gas-phase dissociative electron attachment e⁻ + CuH(dmap) → Cu(dmap) + H⁻, dmap: 1-dimethylamino-2-propoxo; r²SCAN-D4//ωB97X-D3(BJ) (remark: not checked against measurements); thermodynamic threshold energy at 0 K 2.00 eV
electron-impact ion-pair formation from gas-phase ReO(OH) yielding ReO⁺ and OH⁻; PBE0-D3(BJ)//ωB97X-D3(BJ) (remark: not checked against measurements; a ground state's spin is unsure); thermodynamic threshold energy at 0 K 11.76 eV
gas-phase dissociative ionization e⁻ + Mo(MeCp)(CO)(NO) → Mo(MeCp)(CO)⁺ + NO + 2 e⁻; ωB97M-V//ωB97X-D3(BJ) (remark: not checked against measurements; far from the other functionals); thermodynamic threshold energy at 0 K 9.23 eV
dissociative (e,2e) reaction of gas-phase RuF(NH2) leading to neutral Ru(NH2) and the F⁺ ion; r²SCAN-D4//ωB97X-D3(BJ) (remark: not checked against measurements); thermodynamic threshold energy at 0 K 22.69 eV
dissociative attachment process e + TiF2(OH) → F⁻ + TiF(OH) in the gas phase; B2GP-PLYP-D3(BJ)//ωB97X-D3(BJ) (remark: not checked against measurements); thermodynamic threshold energy at 0 K 2.97 eV
the gas-phase dissociative electron attachment e⁻ + HfOI2 → HfI2⁻ + O; PBE0-D3(BJ)//ωB97X-D3(BJ) (remark: not checked against measurements); thermodynamic threshold energy at 0 K 5.94 eV
the gas-phase dissociative ionization e⁻ + MgS → Mg⁺ + S + 2 e⁻; PBE0-D3(BJ)//ωB97X-D3(BJ) (remark: not checked against measurements); thermodynamic threshold energy at 0 K 9.66 eV
gas-phase ion-pair formation e⁻ + GaMe(dmae) → GaMe⁺ + dmae⁻ + e⁻, dmae: 2-dimethylaminoethoxo; ωB97M-V//ωB97X-D3(BJ) (remark: not checked against measurements); thermodynamic threshold energy at 0 K 8.84 eV
gas-phase dissociative ionization e⁻ + Ge(hmds) → Ge + hmds⁺ (rearranged) + 2 e⁻, hmds: bis(trimethylsilyl)amido; ωB97M-V//ωB97X-D3(BJ) (remark: not checked against measurements; an atom's spin-orbit lowering may be too small); thermodynamic threshold energy at 0 K 9.30 eV
gas-phase dissociative electron attachment e⁻ + SH(OEt) → SH + OEt⁻; CCSD(T)//ωB97X-D3(BJ) (remark: not checked against measurements); thermodynamic threshold energy at 0 K 0.89 eV
reaction InCl2(OSiH3)(g) + e⁻ → InCl2⁻(g) + SiH3O(g); ωB97M-V//ωB97X-D3(BJ) (remark: not checked against measurements); thermodynamic threshold energy at 0 K 0.34 eV
the gas-phase dissociative electron attachment e⁻ + Ir(allyl) → Ir⁻ + allyl; CCSD(T)//ωB97X-D3(BJ) (remark: not checked against measurements; some of this molecule's thresholds have a large triples correction; includes a large, rough spin-orbit shift); thermodynamic threshold energy at 0 K 1.62 eV
gas-phase dissociative electron attachment e⁻ + SnH(vinyl) → Sn(vinyl)⁻ + H; ωB97M-V//ωB97X-D3(BJ) (remark: not checked against measurements); thermodynamic threshold energy at 0 K 1.63 eV
dissociative attachment of a free electron to TeCl4 (gas phase, products TeCl3⁻ and Cl); r²SCAN-D4//ωB97X-D3(BJ) (remark: not checked against measurements); thermodynamic threshold energy at 0 K -1.08 eV
electron-impact ion-pair formation from gas-phase ZrH3Cl giving ZrH2Cl⁺ and H⁻; CCSD(T)//ωB97X-D3(BJ) (remark: not checked against measurements); thermodynamic threshold energy at 0 K 9.82 eV
reaction W(CF3)Cl5(g) + e⁻ → WCl5⁻(g) + CF3(g); B2GP-PLYP-D3(BJ)//ωB97X-D3(BJ) (remark: not checked against measurements); thermodynamic threshold energy at 0 K -2.24 eV
gas-phase ion-pair formation e⁻ + SbH2(NHMe) → SbH2⁻ + NHMe⁺ (rearranged) + e⁻; r²SCAN-D4//ωB97X-D3(BJ) (remark: not checked against measurements); thermodynamic threshold energy at 0 K 7.00 eV
reaction RhCl2Br(g) + e⁻ → RhClBr⁺(g) + Cl(g) + 2e⁻; B2GP-PLYP-D3(BJ)//ωB97X-D3(BJ) (remark: not checked against measurements; a ground state's spin is unsure; spin-contaminated); thermodynamic threshold energy at 0 K 12.13 eV
gas-phase ion-pair formation e⁻ + CF3C≡CH → CF3⁺ + C2H⁻ + e⁻, parent molecule: 3,3,3-trifluoropropyne; CCSD(T)//ωB97X-D3(BJ) (remark: not checked against measurements); thermodynamic threshold energy at 0 K 11.40 eV
dissociative attachment process e + AlClI → I⁻ + AlCl in the gas phase; CCSD(T)//ωB97X-D3(BJ) (remark: not checked against measurements); thermodynamic threshold energy at 0 K -1.45 eV
the gas-phase ion-pair formation e⁻ + GeH2(OH) → GeH(OH)⁺ + H⁻ + e⁻; ωB97M-V//ωB97X-D3(BJ) (remark: not checked against measurements); thermodynamic threshold energy at 0 K 9.98 eV
gas-phase dissociative electron attachment e⁻ + AlMeCl → AlCl + CH3⁻; CCSD(T)//ωB97X-D3(BJ) (remark: not checked against measurements); thermodynamic threshold energy at 0 K 1.36 eV
Ni⁻ + OH channel in DEA to Ni(OH) in the gas phase; r²SCAN-D4//ωB97X-D3(BJ) (remark: not checked against measurements; the double hybrid and the other functionals disagree); thermodynamic threshold energy at 0 K 2.44 eV
gas-phase dissociative ionization e⁻ + iPr → CH3CH⁺ (rearranged) + CH3 + 2 e⁻, parent molecule: isopropyl radical; r²SCAN-D4//ωB97X-D3(BJ) (remark: not checked against measurements); thermodynamic threshold energy at 0 K 11.41 eV